Simulation summary

With LAK on r2SCAN geometries, we obtain for an O atom (bonded to 2 In and 1 Zn; 3.03 Å from the defect) at an O vacancy holding one H (charge +1; as H on metal; the missing O was bonded to 1 In, 1 Ga and 1 Zn; nearest metals In at 1.9 Å, Ga at 2.3 Å, Zn at 2.4 Å, In at 2.8 Å and In at 3.4 Å) in amorphous InGaZnO4 (remark: such values missed their lab check; a learned potential made the glass) a ¹⁷O quadrupole coupling C_Q (eQV_zz/h) of 4.81 MHz.